Simulation summary

Mg segregated at the Σ7 (321)[-111] symmetric tilt grain boundary in fcc Cu, one solute atom per 0.96 nm² / RPBE (remark: only its sign in r2SCAN was checked against measurements) / change in ideal work of separation per segregant atom, Rice-Wang thermodynamic model, segregant remaining at its as-fractured site (negative if embrittling) 0.14 eV
In at the Σ5 (210)[001] symmetric tilt grain boundary in bcc Mo, one solute atom per 0.89 nm² / r2SCAN meta-GGA (remark: only its sign was checked against measurements) / change in ideal work of separation per segregant atom, Rice-Wang thermodynamic model, segregant remaining at its as-fractured site (negative if embrittling) -1.06 eV / segregation-induced change in ideal work of fracture per unit area, solute staying at its as-cleaved site -0.19 J/m^2
P at the (11-22)[1-100] symmetric tilt grain boundary in hcp Ru, one solute atom per 0.95 nm² / RPBE (remark: only its sign in r2SCAN was checked against measurements) / Rice-Wang change in work of separation per solute atom, solute at its most stable site on either fracture surface (negative if embrittling) -2.38 eV